{"formula": "C49-TiSi2", "xc": "PW91", "electronic DOS in a window of about ±0.2 eV centered on the Fermi energy [states/eV per atom]": 0.257}
{"formula": "Zr2TaC3", "sg": "I4/mmm, No. 139", "xc": "PET-OMat-S (machine-learned potential)", "atomic volume [A^3/atom]": 12.4}
{"formula": "GeSb2Se2Te2", "sg": "R3m, No. 160", "xc": "rev-vdW-DF2", "unit cell dimension a [angstrom]": 4.146, "cell length c [angstrom]": 40.17, "ρ [g/cm³]": 6.075, "average distance from each atom to its closest neighbor [angstrom]": 2.883, "average interlayer distance d [angstrom]": 13.39}
{"formula": "L12 Ni3Fe", "sg": "Pm-3m", "xc": "DFT-LDA", "remark": "doubtful", "electronic DOS in a window of about ±0.2 eV centered on the Fermi energy [states/eV per atom]": 0.757}